DFT results

| compound | symmetry | case | functional | remark | result |
|---|---|---|---|---|---|
| Ga$_{3}$NPSb | P3m1 | - | DFT-PBEsol | without LO-TO splitting | ω$_{max}$(Γ) 558 cm-1 |
| rock-salt magnesium selenide | - | - | DFT (LDA) | - | low-frequency dielectric constant 16.9 |
| AlCaRh | P$\bar{6}$2m | - | DFT-PBEsol | - | E$_{f}$ -0.59 eV per atom |
| CsO$_{3}$RbSn$_{2}$ | R$\bar{3}$m | - | DFT (LDA) | - | lowest zone-center optical phonon frequency (negative if imaginary) 44.02 cm-1 |
| BaO$_{6}$SeSn | P312 | - | r2SCAN+D3(BJ) | doubtful | harmonic average of the effective mass of holes over crystal directions 6.706 m_0 |
| ZnSnO2 | I4mm | - | DFT-r2SCAN | - | low-frequency dielectric constant 10.2 |
| Hg$_{4}$S$_{3}$Se$_{3}$Zn$_{2}$ | P3m1 | - | MACE-MPA-0 (machine-learned potential) | - | lowest zone-center optical phonon frequency (negative if imaginary) 16.29 cm-1 |
| Ag$_{2}$CsO$_{8}$P$_{2}$Sc | P$\bar{3}$m1 | - | HSE12 | without LO-TO splitting | ω$_{max}$(Γ) 1168 cm-1 |
| AgGeRh$_{2}$ | P4/mmm | - | DFT-PBEsol | - | near-Fermi-level density of states (DOS, window half-width ≈ 0.2 eV) 0.653 states/eV per atom; avg. Fermi velocity v$_{F}$ 2.830 10⁵ m/s; arithmetic mean of the Voigt and Reuss shear moduli 48.03 GPa; polycrystalline Young's modulus (Hill) 133.7 GPa; elastic stiffness coefficient c$_{11}$ 333.6 GPa; elastic stiffness coefficient c$_{12}$ 101.6 GPa |
| PdPtTi$_{2}$ | P4/mmm | - | MACE-MPA-0 (machine-learned potential) | - | elastic stiffness coefficient c$_{44}$ 75.90 GPa; ν$_{H}$ 0.369; polycrystalline longitudinal sound velocity 4.789 km/s; v$_{t}$ (polycrystal) 2.182 km/s; θ$_{D}$ from the mean sound velocity 292.9 K |
| AuTa | P4/mmm | - | HISS | - | mean atomic volume 17.2 A^3/atom |
| LiAlSe₂ | No. 140 | - | DFT-PBEsol | - | harmonic average of the effective mass of holes over crystal directions 0.642 m_0 |
| HgS$_{2}$Zn | P3m1 | - | vdW-DF3-opt1 | - | mean atomic volume 22.4 A^3/atom |
| GePb$_{9}$Sn$_{2}$ | P3m1 | - | r2SCAN+rVV10 | - | E$_{f}$ 0.26 eV per atom |
| Mo$_{2}$Rh$_{3}$RuSi$_{2}$ | I4mm | - | PET-OMat-S (machine-learned potential) | - | θ$_{D}$ from the mean sound velocity 496.2 K |
| N$_{4}$WZr$_{3}$ | Pmm2 | - | r2SCAN+SOC | - | E$_{f}$ -1.44 eV per atom |
| Mg$_{6}$STe$_{5}$ | P31m | - | PET-OMat-S (machine-learned potential) | - | arithmetic mean of the Voigt and Reuss shear moduli 12.98 GPa; polycrystalline Young's modulus (Hill) 34.80 GPa; maximum zone-centre phonon frequency ω$_{max}$ of the modelled cell 304.5 cm-1; E$_{mix}$ (ref. MgTe and MgS, both P63mc) 14.32 meV per atom; ν$_{H}$ 0.340; polycrystalline longitudinal sound velocity 3.916 km/s |
| Y3N | R-3c | - | DFT-PBEsol | - | bulk resistivity at room temperature 70.4 micro-ohm cm |
| GeGaAsS | P3m1 | - | r2SCAN+D3(BJ) | doubtful | CBM effective mass 0.28 m_0 |
| AsIn$_{4}$NP$_{2}$ | Pm | - | DFT-PBEsol | - | bulk modulus 72 GPa |
| CsKNa$_{2}$Se$_{2}$ | P4mm | same cell size and shape as CsKNa$_{2}$S$_{2}$ | DFT (LDA) | - | theoretical energy band gap 2.00 eV |
| CdIn$_{2}$Pd$_{9}$ | P$\bar{3}$m1 | - | DFT-HSE06 | - | near-Fermi-level density of states (DOS, window half-width ≈ 0.4 eV) 0.575 states/eV per atom; maximum zone-centre phonon frequency ω$_{max}$ of the modelled cell 193.2 cm-1; E$_{mix}$ (ref. Pd$_{3}$In and Pd$_{3}$Cd, both Pm$\bar{3}$m) -1.478 meV per atom |
| AlF$_{6}$Sc | Fm$\bar{3}$m | same cell size and shape as YAlF$_{6}$ | DFT-PBEsol | - | lowest zone-center optical phonon frequency (negative if imaginary) 116.7 cm-1; average high-frequency dielectric constant 2.084; n$_{avg}$ (long-wavelength limit, mean over directions) 1.444; birefringence (n$_{e}$ − n$_{o}$) 0.000 |
| La$_{4}$O$_{4}$Se$_{3}$ | Amm2 | -2.4% biaxial (010) strain at constant perpendicular cell length | AM05 | - | E(ε) − E(0) 14.48 meV per atom; direction-averaged in-plane stress σ$_{ip}$ (positive for tension) -4.788 GPa |
| Mg$_{4}$OSe$_{3}$ | P$\bar{4}$3m | - | DFT-HSE06 | - | ρ 3.349 g cm⁻³; average nearest-neighbour interatomic distance 2.247 Å; unit cell dimension a 5.578 Å; average nearest-neighbor distance at the 4-coordinate Se site 2.555 Å |
| O$_{4}$SSb$_{4}$Se | Pm | - | MACE-MPA-0+D3(BJ) (machine-learned potential) | - | mean atomic volume 20.5 A^3/atom |
| GaRu$_{2}$Y$_{2}$ | Immm | - | vdW-DF3-opt1 | - | near-Fermi-level density of states (DOS, window half-width ≈ 0.2 eV) 0.757 states/eV per atom |
| Cu$_{4}$Ni | I4/m | under biaxial strain of -2.4% in the (001) plane | optPBE-vdW | - | mean atomic volume 11.6 A^3/atom |
| HfSeH2 | R-3m | - | r2SCAN+rVV10 | - | E$_{f}$ -0.87 eV per atom |
| Ba$_{3}$O$_{2}$P$_{2}$Te$_{6}$ | P$\bar{3}$m1 | - | DFT-PBEsol | - | bulk modulus 26 GPa |
| Al$_{6}$IrSi$_{2}$ | P$\bar{6}$2m | - | HISS | - | near-Fermi-level density of states (DOS, window half-width ≈ 0.2 eV) 0.147 states/eV per atom |
| Mg$_{5}$S$_{3}$Se$_{2}$ | Cm | +2.4% biaxial (001) strain at constant perpendicular cell length | DFT-PBEsol | without LO-TO splitting | ω$_{max}$(Γ) 338 cm-1 |